DFT results

| Formula | Symmetry | System | Functional | z_max − z_min of the non-H nuclei in the slab [Å] | Minimum interatomic distance excluding H atoms [Å] |
|---|---|---|---|---|---|
| ordered Sn0.25Ge0.75 (11-20) surface | R3m, No. 160 | 6.3 Å film, hydrogen-capped | r2SCAN | 4.285 | 2.442 |